Relaxed structures from a DFT study of interstitial B at the 30° Shockley partial in Ge (Fd-3m)

They can include metastable forms and reference structures, such as a clean host or a free molecule. Learned potentials proposed many of the starting structures, and made any amorphous part.

The defect in the dipole's cell (BGe576), relaxed in r2SCAN:
577
Lattice="21.4749 -19.7064 0.976 20.3655 19.7064 -0.8394 0 0 16.0607" pbc="T T T"
Ge 12.506 9.443 -0.332
Ge 28.768 10.232 -0.285
Ge 17.217 6.148 -0.156
Ge 26.488 6.943 -0.176
Ge 26.467 9.395 -0.195
Ge 14.848 10.251 -0.217
Ge 14.873 12.723 -0.2
Ge 17.272 3.688 -0.083
Ge 24.236 3.672 -0.054
Ge 24.179 6.127 -0.123
Ge 19.54 6.958 -0.127
Ge 19.521 9.417 -0.149
Ge 21.842 10.231 -0.145
Ge 21.852 12.69 -0.12
Ge 17.217 13.522 -0.132
Ge 24.169 13.506 -0.148
Ge 17.284 15.983 -0.058
Ge 24.211 15.966 -0.083
Ge 21.931 2.857 -0.033
Ge 19.627 16.808 -0.033
Ge 19.735 -0.419 0.101
Ge 15.195 0.406 0.082
Ge 22.033 0.399 0.087
B 28.741 0.427 0.128
Ge 17.575 -3.701 0.228
Ge 19.878 -2.876 0.205
Ge 12.933 -0.432 0.157
Ge 26.814 -0.316 0.165
Ge 24.568 -3.662 0.252
Ge 12.966 -2.906 0.289
Ge 26.872 -2.795 0.303
Ge 29.319 -6.935 0.442
Ge 10.744 -6.315 0.457
Ge 31.648 -6.063 0.546
Ge 10.739 -3.906 0.456
Ge 31.62 -3.567 0.492
Ge 8.409 -7.04 0.579
Ge 6.146 -2.899 0.695
Ge 34.006 -2.825 0.853
Ge 6.216 -0.411 0.87
Ge 3.962 0.429 0.965
Ge 41.318 -0.427 1.098
Ge 39.035 0.413 1.147
Ge 4.241 2.889 1.198
Ge 34.205 -0.372 1.273
Ge 6.607 3.693 1.28
Ge 6.65 6.162 1.372
Ge 34.555 3.752 1.482
Ge 34.576 6.188 1.531
Ge 8.997 6.951 1.587
Ge 11.341 10.287 1.65
Ge 32.25 2.973 1.707
Ge 29.94 6.979 1.67
Ge 29.936 9.423 1.691
Ge 9.607 -0.659 1.788
Ge 29.874 -0.274 1.849
Ge 11.433 2.814 1.758
Ge 13.75 3.679 1.839
Ge 13.706 6.147 1.753
Ge 27.655 6.109 1.81
Ge 16.035 6.965 1.833
Ge 16.023 9.431 1.805
Ge 25.311 10.215 1.821
Ge 25.314 12.667 1.841
Ge 27.698 3.649 1.864
Ge 20.704 6.135 1.893
Ge 23.019 6.949 1.882
Ge 22.997 9.404 1.86
Ge 18.355 10.238 1.854
Ge 18.374 12.701 1.879
Ge 20.702 13.515 1.895
Ge 23.084 16.803 1.948
Ge 18.448 2.863 1.952
Ge 25.39 2.856 1.97
Ge 20.76 3.678 1.96
Ge 20.761 15.975 1.966
Ge 16.278 -0.42 2.144
Ge 23.199 -0.418 2.107
Ge 11.749 0.385 2.136
Ge 18.577 0.406 2.107
Ge 25.478 0.402 2.079
Ge 18.778 -16.821 2.181
Ge 21.096 -15.986 2.163
Ge 21.143 -13.526 2.245
Ge 21.054 -3.693 2.225
Ge 16.413 -2.879 2.234
Ge 23.361 -2.871 2.236
Ge 16.518 -12.699 2.296
Ge 23.467 -12.704 2.265
Ge 16.519 -10.249 2.33
Ge 23.481 -10.241 2.302
Ge 18.83 -9.426 2.293
Ge 18.805 -6.97 2.285
Ge 25.795 -6.957 2.336
Ge 14.166 -6.177 2.347
Ge 21.116 -6.149 2.279
Ge 14.122 -3.719 2.295
Ge 28.064 -3.662 2.331
Ge 32.127 0.605 2.296
Ge 11.888 -9.485 2.449
Ge 25.808 -9.422 2.352
Ge 28.119 -6.127 2.421
Ge 9.584 -3.017 2.43
Ge 30.342 -2.704 2.38
Ge 30.489 -10.267 2.52
Ge 11.877 -7.042 2.475
Ge 32.831 -6.931 2.579
Ge 7.255 -6.229 2.605
Ge 7.281 -3.788 2.648
Ge 35.183 -6.148 2.773
Ge 35.223 -3.679 2.843
Ge 7.592 0.376 2.794
Ge 37.601 -2.892 2.927
Ge 2.855 -0.429 2.965
Ge 0.575 0.417 3.018
Ge 37.879 -0.432 3.131
Ge 35.607 0.396 3.206
Ge 7.807 2.826 3.269
Ge 35.697 2.874 3.431
Ge 10.175 6.09 3.631
Ge 33.42 6.996 3.559
Ge 10.174 3.591 3.691
Ge 31.081 3.865 3.681
Ge 31.083 6.271 3.689
Ge 12.507 6.951 3.734
Ge 12.509 9.438 3.686
Ge 28.783 10.221 3.729
Ge 26.5 6.942 3.827
Ge 26.474 9.397 3.816
Ge 14.848 10.249 3.8
Ge 14.869 12.721 3.817
Ge 14.941 2.86 3.895
Ge 28.843 2.884 3.893
Ge 17.263 3.682 3.936
Ge 17.21 6.144 3.861
Ge 24.186 6.138 3.893
Ge 19.534 6.955 3.89
Ge 19.52 9.416 3.866
Ge 21.842 10.23 3.87
Ge 21.861 12.691 3.892
Ge 17.212 13.521 3.887
Ge 24.181 13.506 3.864
Ge 24.236 15.967 3.925
Ge 28.883 0.417 3.999
Ge 21.932 2.862 3.984
Ge 24.233 3.685 3.962
Ge 17.271 15.983 3.959
Ge 19.612 16.807 3.983
Ge 19.767 -0.414 4.116
Ge 26.61 -0.399 4.12
Ge 15.067 0.405 4.133
Ge 22.057 0.406 4.105
Ge 22.233 -16.816 4.162
Ge 17.634 -15.986 4.207
Ge 24.569 -15.983 4.19
Ge 17.584 -3.698 4.243
Ge 19.884 -2.871 4.221
Ge 12.762 -0.457 4.236
Ge 17.669 -13.529 4.285
Ge 24.625 -13.52 4.276
Ge 19.984 -12.705 4.261
Ge 26.963 -12.705 4.345
Ge 19.991 -10.245 4.298
Ge 15.361 -9.433 4.348
Ge 22.31 -9.425 4.305
Ge 15.339 -6.981 4.343
Ge 22.288 -6.965 4.296
Ge 17.643 -6.154 4.294
Ge 24.608 -6.148 4.328
Ge 24.549 -3.688 4.266
Ge 12.967 -2.907 4.311
Ge 26.862 -2.85 4.306
Ge 13.062 -10.279 4.428
Ge 26.986 -10.233 4.373
Ge 29.324 -9.415 4.498
Ge 29.329 -6.93 4.45
Ge 10.698 -6.187 4.48
Ge 31.659 -6.05 4.535
Ge 10.682 -3.721 4.489
Ge 31.65 -3.543 4.451
Ge 8.404 -7.036 4.596
Ge 6.195 -2.932 4.701
Ge 6.426 -0.463 4.814
Ge 34.061 -2.845 4.852
Ge 4.132 0.408 4.921
Ge 32.264 0.61 4.885
Ge 41.248 -0.426 5.139
Ge 34.433 -0.412 5.196
Ge 38.961 0.415 5.192
Ge 4.27 2.879 5.199
Ge 6.626 3.686 5.274
Ge 6.662 6.159 5.376
Ge 34.577 3.761 5.459
Ge 34.586 6.199 5.539
Ge 32.281 2.963 5.577
Ge 9.004 6.953 5.596
Ge 29.944 7.008 5.735
Ge 29.937 9.443 5.735
Ge 11.34 10.299 5.66
Ge 11.402 2.797 5.79
Ge 13.693 6.139 5.778
Ge 27.651 6.149 5.843
Ge 16.021 9.424 5.821
Ge 25.312 10.21 5.836
Ge 13.731 3.663 5.864
Ge 27.696 3.698 5.902
Ge 20.706 6.139 5.907
Ge 16.027 6.957 5.851
Ge 23.02 6.954 5.898
Ge 22.996 9.407 5.877
Ge 18.354 10.232 5.868
Ge 18.379 12.694 5.888
Ge 25.309 12.662 5.862
Ge 20.708 13.513 5.905
Ge 30.235 -0.363 5.95
Ge 18.451 2.866 5.966
Ge 25.4 2.868 5.978
Ge 20.761 3.682 5.977
Ge 20.773 15.973 5.968
Ge 23.099 16.804 5.95
Ge 16.31 -0.42 6.115
Ge 23.209 -0.415 6.139
Ge 18.596 0.41 6.098
Ge 25.499 0.412 6.127
Ge 18.761 -16.818 6.197
Ge 21.086 -15.984 6.182
Ge 21.057 -3.689 6.242
Ge 16.418 -2.878 6.242
Ge 21.137 -13.524 6.262
Ge 16.527 -12.692 6.307
Ge 23.463 -12.698 6.282
Ge 16.523 -10.241 6.345
Ge 23.482 -10.236 6.317
Ge 18.834 -9.422 6.311
Ge 18.806 -6.966 6.305
Ge 21.118 -6.147 6.297
Ge 14.129 -3.719 6.317
Ge 28.091 -3.65 6.348
Ge 23.367 -2.87 6.254
Ge 11.576 0.358 6.262
Ge 11.892 -9.475 6.441
Ge 25.812 -9.417 6.369
Ge 11.883 -7.037 6.441
Ge 25.802 -6.951 6.35
Ge 14.173 -6.174 6.356
Ge 28.133 -6.121 6.43
Ge 30.426 -2.792 6.414
Ge 30.492 -10.264 6.533
Ge 32.826 -6.916 6.59
Ge 7.25 -6.237 6.631
Ge 9.551 -3.007 6.58
Ge 7.258 -3.798 6.701
Ge 35.182 -6.153 6.795
Ge 35.228 -3.687 6.87
Ge 37.594 -2.887 6.95
Ge 2.939 -0.427 6.907
Ge 7.405 0.415 6.921
Ge 0.663 0.419 6.96
Ge 37.786 -0.418 7.183
Ge 9.536 -0.653 7.258
Ge 35.489 0.447 7.268
Ge 7.77 2.851 7.304
Ge 35.665 2.911 7.45
Ge 33.429 7.001 7.572
Ge 10.155 3.602 7.714
Ge 31.153 3.699 7.667
Ge 10.165 6.099 7.651
Ge 31.132 6.157 7.691
Ge 12.502 9.457 7.706
Ge 12.498 6.965 7.753
Ge 26.469 9.402 7.839
Ge 14.85 10.247 7.815
Ge 28.773 10.232 7.756
Ge 14.877 12.716 7.832
Ge 14.956 2.859 7.907
Ge 28.865 2.886 7.903
Ge 24.182 6.137 7.909
Ge 17.216 6.151 7.876
Ge 19.539 6.96 7.907
Ge 26.491 6.953 7.858
Ge 19.52 9.419 7.884
Ge 21.842 10.233 7.888
Ge 21.852 12.692 7.911
Ge 17.222 13.518 7.894
Ge 24.171 13.503 7.884
Ge 24.212 15.964 7.948
Ge 29.055 0.439 8.009
Ge 21.934 2.861 7.998
Ge 17.27 3.69 7.951
Ge 24.238 3.682 7.977
Ge 17.295 15.978 7.962
Ge 19.638 16.808 7.988
Ge 19.738 -0.414 8.138
Ge 26.745 -0.403 8.107
Ge 15.192 0.408 8.119
Ge 22.038 0.404 8.127
Ge 22.254 -16.815 8.162
Ge 17.623 -15.985 8.227
Ge 24.587 -15.983 8.189
Ge 19.882 -2.871 8.238
Ge 12.931 -0.431 8.193
Ge 17.666 -13.526 8.302
Ge 24.634 -13.52 8.282
Ge 19.983 -12.703 8.278
Ge 19.995 -10.243 8.314
Ge 22.315 -9.421 8.322
Ge 22.297 -6.96 8.31
Ge 17.635 -6.151 8.311
Ge 24.619 -6.142 8.342
Ge 17.579 -3.693 8.26
Ge 24.563 -3.681 8.279
Ge 12.966 -2.905 8.322
Ge 26.886 -2.855 8.324
Ge 26.972 -12.711 8.354
Ge 13.048 -10.258 8.444
Ge 26.99 -10.237 8.388
Ge 15.358 -9.435 8.364
Ge 15.33 -6.983 8.361
Ge 29.325 -9.414 8.513
Ge 29.327 -6.927 8.471
Ge 10.746 -6.313 8.49
Ge 10.739 -3.905 8.49
Ge 31.665 -3.569 8.511
Ge 8.41 -7.039 8.616
Ge 31.663 -6.065 8.57
Ge 6.147 -2.9 8.726
Ge 34.059 -2.847 8.879
Ge 6.216 -0.411 8.899
Ge 3.963 0.431 8.991
Ge 41.372 -0.429 9.088
Ge 39.108 0.42 9.112
Ge 4.242 2.891 9.227
Ge 34.358 -0.406 9.275
Ge 6.608 3.696 9.31
Ge 6.652 6.167 9.403
Ge 34.579 3.765 9.509
Ge 34.588 6.202 9.559
Ge 8.998 6.959 9.618
Ge 32.266 3.014 9.719
Ge 29.964 6.973 9.719
Ge 29.946 9.419 9.734
Ge 11.337 10.315 9.691
Ge 9.602 -0.659 9.825
Ge 11.432 2.815 9.79
Ge 13.704 6.151 9.785
Ge 16.022 9.433 9.84
Ge 13.748 3.681 9.871
Ge 27.712 3.688 9.926
Ge 20.706 6.137 9.924
Ge 27.663 6.139 9.855
Ge 16.034 6.967 9.866
Ge 23.02 6.952 9.916
Ge 22.997 9.406 9.893
Ge 18.354 10.24 9.886
Ge 25.314 10.21 9.86
Ge 18.373 12.703 9.911
Ge 25.314 12.664 9.876
Ge 20.701 13.518 9.927
Ge 18.45 2.864 9.983
Ge 25.413 2.863 9.985
Ge 20.763 3.679 9.993
Ge 20.759 15.978 9.998
Ge 23.083 16.805 9.978
Ge 23.251 -0.412 10.126
Ge 30.101 -0.381 10.132
Ge 18.583 0.408 10.144
Ge 25.555 0.408 10.107
Ge 18.792 -16.816 10.196
Ge 21.107 -15.982 10.184
Ge 16.282 -0.419 10.178
Ge 11.745 0.385 10.17
Ge 32.305 0.625 10.162
Ge 21.149 -13.522 10.273
Ge 16.53 -12.691 10.328
Ge 23.473 -12.7 10.293
Ge 23.485 -10.237 10.332
Ge 18.836 -9.42 10.325
Ge 18.81 -6.964 10.316
Ge 21.123 -6.144 10.309
Ge 14.124 -3.717 10.327
Ge 21.064 -3.686 10.254
Ge 16.415 -2.878 10.265
Ge 23.377 -2.868 10.267
Ge 16.525 -10.241 10.361
Ge 25.813 -9.418 10.384
Ge 25.8 -6.953 10.368
Ge 14.169 -6.174 10.38
Ge 28.082 -3.657 10.381
Ge 11.894 -9.478 10.487
Ge 11.879 -7.037 10.51
Ge 28.128 -6.124 10.453
Ge 9.582 -3.017 10.464
Ge 30.411 -2.803 10.46
Ge 30.491 -10.256 10.553
Ge 32.826 -6.89 10.636
Ge 7.255 -6.228 10.64
Ge 7.278 -3.787 10.682
Ge 35.195 -6.15 10.807
Ge 7.584 0.377 10.828
Ge 35.251 -3.686 10.883
Ge 37.63 -2.893 10.95
Ge 2.855 -0.427 10.993
Ge 0.576 0.418 11.043
Ge 38.04 -0.448 11.103
Ge 35.825 0.418 11.125
Ge 7.804 2.828 11.3
Ge 35.737 2.879 11.448
Ge 33.429 6.983 11.595
Ge 10.172 3.593 11.722
Ge 31.093 3.797 11.739
Ge 10.174 6.093 11.661
Ge 31.103 6.221 11.737
Ge 12.507 9.446 11.719
Ge 12.505 6.957 11.764
Ge 28.785 10.216 11.766
Ge 14.847 10.254 11.835
Ge 14.942 2.859 11.924
Ge 17.21 6.144 11.891
Ge 24.191 6.131 11.921
Ge 26.508 6.929 11.884
Ge 19.534 6.956 11.921
Ge 19.519 9.417 11.897
Ge 26.478 9.388 11.858
Ge 21.841 10.232 11.902
Ge 14.868 12.727 11.859
Ge 21.858 12.693 11.924
Ge 17.212 13.524 11.921
Ge 24.178 13.509 11.897
Ge 21.944 2.859 12.009
Ge 28.839 2.875 11.953
Ge 17.264 3.682 11.966
Ge 24.247 3.677 11.989
Ge 17.272 15.985 11.999
Ge 24.23 15.97 11.958
Ge 19.612 16.811 12.018
Ge 19.795 -0.413 12.141
Ge 22.097 0.404 12.133
Ge 22.234 -16.814 12.19
Ge 17.662 -15.976 12.229
Ge 24.57 -15.98 12.219
Ge 26.675 -0.387 12.166
Ge 15.067 0.403 12.162
Ge 28.966 0.429 12.192
Ge 17.684 -13.521 12.314
Ge 24.628 -13.516 12.306
Ge 19.996 -12.698 12.291
Ge 19.997 -10.239 12.329
Ge 22.316 -9.42 12.336
Ge 22.294 -6.96 12.326
Ge 17.645 -6.155 12.325
Ge 17.589 -3.698 12.272
Ge 24.562 -3.681 12.299
Ge 12.967 -2.908 12.343
Ge 19.891 -2.871 12.251
Ge 12.762 -0.458 12.267
Ge 26.966 -12.698 12.376
Ge 26.992 -10.224 12.407
Ge 15.362 -9.437 12.38
Ge 15.341 -6.984 12.375
Ge 24.614 -6.142 12.36
Ge 26.876 -2.843 12.355
Ge 13.063 -10.288 12.463
Ge 29.33 -9.397 12.531
Ge 29.338 -6.904 12.494
Ge 10.697 -6.188 12.514
Ge 10.681 -3.723 12.521
Ge 8.405 -7.039 12.629
Ge 31.662 -5.984 12.608
Ge 31.665 -3.448 12.58
Ge 32.604 0.507 12.607
Ge 6.189 -2.929 12.733
Ge 6.411 -0.46 12.849
Ge 34.119 -2.784 12.876
Ge 4.112 0.409 12.961
Ge 34.759 -0.383 13.123
Ge 41.259 -0.423 13.175
Ge 38.976 0.414 13.232
Ge 4.263 2.881 13.232
Ge 6.621 3.686 13.305
Ge 6.66 6.16 13.407
Ge 34.605 3.726 13.502
Ge 34.591 6.17 13.57
Ge 9.002 6.955 13.626
Ge 32.32 2.91 13.654
Ge 11.339 10.303 13.694
Ge 11.401 2.797 13.819
Ge 13.694 6.135 13.804
Ge 29.944 6.976 13.77
Ge 29.938 9.419 13.766
Ge 13.732 3.661 13.891
Ge 20.708 6.136 13.935
Ge 27.661 6.095 13.896
Ge 23.022 6.947 13.926
Ge 16.027 6.957 13.881
Ge 16.02 9.425 13.852
Ge 22.996 9.403 13.905
Ge 18.353 10.234 13.9
Ge 25.31 10.211 13.868
Ge 18.377 12.697 13.923
Ge 25.307 12.663 13.893
Ge 20.705 13.516 13.938
Ge 18.455 2.864 13.993
Ge 25.401 2.852 14.006
Ge 27.714 3.628 14.007
Ge 20.767 3.678 14.003
Ge 20.766 15.977 14.006
Ge 23.092 16.806 13.985
Ge 16.316 -0.422 14.139
Ge 18.605 0.407 14.119
Ge 18.768 -16.818 14.227
Ge 21.089 -15.984 14.213
Ge 23.245 -0.413 14.175
Ge 25.546 0.403 14.197
Ge 21.14 -13.524 14.294
Ge 16.529 -12.703 14.339
Ge 23.464 -12.698 14.313
Ge 23.482 -10.236 14.348
Ge 18.833 -9.425 14.342
Ge 18.807 -6.969 14.336
Ge 21.119 -6.147 14.328
Ge 14.129 -3.723 14.346
Ge 21.06 -3.689 14.272
Ge 16.419 -2.881 14.27
Ge 23.37 -2.868 14.286
Ge 11.576 0.358 14.29
Ge 16.522 -10.25 14.377
Ge 25.809 -9.416 14.402
Ge 25.798 -6.951 14.385
Ge 14.172 -6.18 14.387
Ge 28.081 -3.647 14.407
Ge 11.89 -9.488 14.473
Ge 11.882 -7.047 14.473
Ge 28.123 -6.116 14.47
Ge 30.362 -2.679 14.523
Ge 29.762 -0.227 14.497
Ge 30.492 -10.261 14.565
Ge 32.824 -6.909 14.634
Ge 9.55 -3.006 14.61
Ge 7.247 -6.234 14.659
Ge 7.256 -3.795 14.73
Ge 35.175 -6.131 14.83
Ge 35.219 -3.657 14.917
Ge 32.026 0.521 14.917
Ge 37.591 -2.88 14.99
Ge 2.915 -0.424 14.954
Ge 0.63 0.417 15.022
Ge 7.402 0.415 14.951
Ge 37.79 -0.414 15.234
Ge 9.535 -0.653 15.283
Ge 7.769 2.851 15.334
Ge 35.493 0.441 15.354
Ge 35.677 2.902 15.505
Ge 33.397 6.945 15.6
Ge 10.154 3.6 15.742
Ge 31.049 3.578 15.739
Ge 10.165 6.096 15.679
Ge 31.091 6.075 15.727
Ge 12.501 6.956 15.779
Ge 14.958 2.857 15.935
Ge 28.792 2.563 15.991
Ge 22.245 -16.816 16.201
Ge 24.58 -15.986 16.224
Ge 17.63 -15.988 16.262
Ge 17.668 -13.529 16.336
Ge 24.631 -13.523 16.315
Ge 19.984 -12.703 16.31
Ge 19.996 -10.243 16.345
Ge 22.299 -6.956 16.342
Ge 17.628 -6.161 16.341
Ge 26.968 -12.714 16.385
Ge 26.986 -10.241 16.418
Ge 15.343 -9.457 16.394
Ge 22.315 -9.418 16.353
Ge 15.322 -6.999 16.391
Ge 24.619 -6.127 16.375
Ge 13.032 -10.299 16.473
Ge 29.32 -9.419 16.545
